Calculated properties

formula, symmetry, functional, result
MnFe(PO₄)₂, P2₁/m, r2SCAN+U, elastic constant (C11) 126 GPa; elastic constant (C12) 10.7 GPa; elastic constant (C13) 39.3 GPa; elastic constant (C22) 172 GPa; elastic constant (C23) -0.6 GPa; elastic constant (C33) 153 GPa
BiMgO(AsO₄), P1̄, r²SCAN, elastic constant (C44) 40.8 GPa; elastic constant (C55) 48.5 GPa; elastic constant (C66) 38.2 GPa; elastic constant (C14) 5.1 GPa; elastic constant (C15) -2.5 GPa; elastic constant (C16) 11.4 GPa
CaBi₄Si₃O₁₃, P6₃, r²SCAN, elastic constant (C11) 159 GPa; elastic constant (C12) 44.4 GPa; elastic constant (C13) 49.2 GPa; elastic constant (C33) 142 GPa; elastic constant (C44) 36.2 GPa
C₅H₈LiNO₄, P1, r2SCAN+rVV10, elastic constant (C11) 83.0 GPa; elastic constant (C12) 29.3 GPa; elastic constant (C13) 23.8 GPa; elastic constant (C22) 88.0 GPa; elastic constant (C23) 18.0 GPa; elastic constant (C33) 35.9 GPa